DFT results

When a P substitutional on Se in orthorhombic Cu$_3$SSe$_2$ [Cmcm] (1 of 12 replaced) is calculated with PBE+D3(BJ) (remark: doubtful: it includes the strain energy of another functional's geometry), the substitution energy is 0.37 eV. When trigonal Al$_2$NAs [P3m1] is calculated with RPBE+D3, the calculated band gap is 0.00 eV. When a neutral W-on-Mo antisite (site 2 of 2) in W2Mo2SSe7 [P3m1] (36-atom cell) is calculated with GFN1-xTB (tight binding), the calculated widest gap near the Fermi level is 0.988 eV and the calculated gap between filled and empty levels is 0.988 eV. When the (110) surface of rock-salt NaBr [Fm-3m] (10.5 Å film) is calculated with PBEsol, the mean distance to the nearest neighbour is 2.893 Å, the distance between the film's outermost nuclei is 8.432 Å and the shortest distance between two atoms is 2.841 Å. When a N substitutional on O (next to 2 Ru) in rhombohedral LaSbRu$_2$O$_6$ [R3] (x_N = 16.7%) is calculated with PBE (remark: doubtful: the average over energy may be far from the value at the Fermi level itself, and can even change the other way), the density of states within about 0.4 eV of the Fermi level is 0.389 states/eV per atom. When a neutral vacant B site (site 2 of 2) in trigonal AlB$_5$N$_6$ [P31m] (cell size N$_{atoms}$ = 36) is calculated with PBE (remark: doubtful), the largest spin moment on one atom is 0.251 μB. As measured, Ni3Pb2S2 (R-3m) has a = 5.591, c = 13.579 Å (shandite) and a density of 8.72 g/cm³ (shandite). When shandite Ni$_3$Pb$_2$S$_2$ is calculated with PBE, the lattice constant a is 5.694 Å, the lattice constant c is 13.77 Å, the density is 8.431 g/cm³, the mean distance to the nearest neighbour is 2.369 Å and the mean distance from Pb to its 6 nearest neighbours is 2.835 Å. When the NiAs-type SnCu(10-10) surface [P6$_3$/mmc] (thickness t = 7.1 Å) is calculated with LDA, the surface energy is 1.30 J/m2. We ran LAK on a neutral vacant As site in monoclinic Al$_3$As$_2$Sb [Cm] (30 atoms per supercell, pure elements as reference) (remark: doubtful: it includes the strain energy of another functional's geometry) and found that its defect formation energy is 4.75 eV. When a Te substitutional on Cl in orthorhombic Sr$_2$CrO$_4$Cl [Pbcm] (1 of 4 replaced) is calculated with PBEsol, the substitution energy is 2.78 eV. When the wurtzite AlP(11-20) surface (thickness t = 9.7 Å) is calculated with HSE06@PBE, the ionization energy is 6.27 eV. When a (110)-oriented surface of tetragonal Ru$_2$GaAl intermetallic [P4/mmm] (thickness t = 6.3 Å) is calculated with WC, the density of states within about 0.2 eV of the Fermi level is 0.997 states/eV per atom. We ran MACE-MPA-0 (machine-learned potential) on Ga5P2As3 [Imm2] and found that its shear modulus (Hill average) is 39.41 GPa, its Young's modulus (Hill average) is 100.2 GPa, its Poisson's ratio (Hill average) is 0.271, its Vickers hardness (empirical estimate) is 5.952 GPa, its longitudinal speed of sound in a polycrystal is 5.170 km/s and its transverse speed of sound in a polycrystal is 2.897 km/s. When a (010)-oriented surface of orthorhombic lanthanum gallium aluminum arsenide (La$_2$GaAl$_2$As) [Imm2] (thickness t = 4.3 Å) is calculated with PBEsol, the density of states within about 0.2 eV of the Fermi level is 0.786 states/eV per atom. We ran LAK on a neutral Zr vacancy in HfGeZr2S8 [P-42m] (24-atom cell) and found that its calculated widest gap near the Fermi level is 1.401 eV and its calculated gap between filled and empty levels is 0.000 eV. We ran r²SCAN on the (11-20) surface of beta-MoB2 [R-3m] (6.0 Å film) and found that its density of states within about 0.2 eV of the Fermi level is 0.420 states/eV per atom. We ran r²SCAN on a neutral vacant Si site (site 9 of 11) in trigonal GeSi$_{11}$ [P3m1] (cell size N$_{atoms}$ = 36) and found that its calculated gap between filled and empty levels is 0.000 eV. We ran PBE on Sn at a substitutional site in cubic Co [Fm-3m] (1 of 27 replaced) and found that its density of states within about 0.4 eV of the Fermi level is 1.131 states/eV per atom, its spin polarisation near the Fermi level is -64.19 % and its largest spin moment on one atom is 1.684 μB. We ran PBE+D3(BJ) on an atomically thin sheet of monoclinic MoSeTe [P2$_1$/m] (1 layer thick) and found that its density of states within about 0.2 eV of the Fermi level is 0.327 states/eV per atom. When a neutral Li interstitial in orthorhombic LiGe$_2$N$_3$ [Cmc2$_1$] (36 atoms per supercell, pure elements as reference) is calculated with r²SCAN, the defect formation energy is 2.35 eV. We ran r²SCAN on Bi substituting for W in NbW2MoSe8 [P-6m2] (12.5% Bi) and found that its density of states within about 0.4 eV of the Fermi level is 0.302 states/eV per atom. We ran PBE on Cd3Mg3S4Se2 [P3m1] and found that its hole mass (harmonic mean over directions) is 0.562 m_e. When the LiNbO3-type LiOsO$_3$(11-20) surface (thickness t = 7.6 Å) is calculated with PBE, the calculated band gap is 0.00 eV. When an atomically thin sheet of monoclinic GaNbS$_2$Se$_2$ [Pm] (1 layer thick) is calculated with LDA (remark: doubtful: it includes the strain energy of another functional's geometry), the energy of formation is -0.61 eV/atom.